{"compound": "amorphous SiO2 surface bearing 4.1 OH groups per nm²", "system": "reaction O-H* + Hf(MeCp)2Me(OMe) → O-Hf(MeCp)2(OMe)* + CH4 (Hf(MeCp)2Me(OMe) = methoxo(methyl)bis(methylcyclopentadienyl)hafnium) at a full inhibitor layer of trimethoxy(propyl)silane (bound by Si(nPr)(OMe)3 + H* → SiC5H13O2* + CH4O; 2.8 per nm²), surface cell area 1.45 nm², p = 10 Pa", "method": "transition-state theory on r2SCAN+rVV10", "remark": "not checked against measurements; a structure isn't fully relaxed; from a constrained structure, not a true saddle; one patch of a glass that a learned potential made; the final products' energy is unknown; the slab has a lower form; with estimated vibrations", "log10 of the net rate per site in s⁻¹, ignoring competing reactions (150 °C)": -44.8, "log10 of the net rate per site in s⁻¹, ignoring competing reactions (250 °C)": -37.0, "log10 of the net rate per site in s⁻¹, ignoring competing reactions (350 °C)": -31.6}